We ran MACE-MPA-0 (machine-learned potential) on CuGaAl (space group F-43m) and found that its aggregate compressional wave velocity V_P is 4.965 km/s, its polycrystalline shear wave velocity is 2.572 km/s and its θ_D^el is 338.1 K. When the hafnium zirconium carbide HfZr3C (space group Pm-3m) is calculated with HSE06, the near-Fermi-level density of states (DOS, window half-width ≈ 0.2 eV) is 0.846 states/eV per atom. We ran PBEsol on the lanthanum cobalt oxide La6CoO12 (space group R-3) and found that its C44 is 40.31 GPa, its max. atomic spin moment m_s is 1.642 Bohr magnetons, its Poisson's ratio (Voigt–Reuss–Hill average) is 0.354, its aggregate compressional wave velocity V_P is 5.375 km/s, its polycrystalline shear wave velocity is 2.554 km/s and its θ_D^el is 345.1 K. When GeSi5 (space group Imm2) (-1.5% uniaxial strain along [010]) is calculated with PBEsol (remark: doubtful), the static k value is 13.9. When WRuAl intermetallic (space group P3112) is calculated with PBEsol, the lowest zone-center optical phonon frequency (negative if imaginary) is 74.92 1/cm. We ran HSE06 on Ca4Sn2SeS7 (space group Pm) and found that its ΔH_f is -1.49 eV atom⁻¹. When the indium gallium aluminum phosphide In2Ga2AlP5 (space group R3m) is calculated with BEEF-vdW, the average volume per atom is 23.2 Å^3/atom. We ran PBEsol on the scandium rhodium boride ScRh3B2 (space group P6/mmm) and found that its bulk elastic modulus is 240 GPa. We ran HSE06 on PtZn2Cu (space group Cmmm) and found that its average volume per atom is 13.8 Å^3/atom. We ran PET-OMAD-S (machine-learned potential) on In3AlP2As2 (space group Amm2) (+1.5% [001] uniaxial strain) (remark: without LO-TO splitting) and found that its top zone-centre optical mode is 361 1/cm. We ran HSE06 on the barium copper nickel germanide Ba2CuNiGe6 (space group Amm2) (at p = 8 GPa) and found that its average volume per atom is 18.9 Å^3/atom. We ran SCAN on L12 PtPd3 (ε_biax = -1% in the (001) plane) and found that its computed VBM–CBM gap is 0.00 eV. When BeTa (space group Cmcm) (on the lattice of BeZr) is calculated with r2SCAN, the resistivity ρ at 300 K is 67.7 μΩ·cm. When Ge2SiN4 (space group Imma) (-2.25% biaxial strain in the (001) plane, other dimensions held) is calculated with r2SCAN, the average distance from each atom to its closest neighbor is 1.863 Å, the minimum distance from Si to its nearest neighbors is 1.879 Å and the maximum first-shell bond length around silicon is 1.881 Å. We ran MS1 on Hg3PtSn8 intermetallic (space group Pm-3m) (with the lattice vectors of Zn3PtSn8) (remark: doubtful) and found that its near-Fermi-level density of states (DOS, window half-width ≈ 0.4 eV) is 0.480 states/eV per atom. When AlB2 (space group P6/mmm) is calculated with PBEsol, the average volume per atom is 8.5 Å^3/atom.